We ran DFT (LDA) on Si6C3Sn2Ge (space group Fmm2) (remark: doubtful: it includes the strain energy of another functional's geometry) and found that its alloy formation enthalpy from the Fmm2 parent compounds Si2CSn and Si2CGe is -0.093 meV atom⁻¹.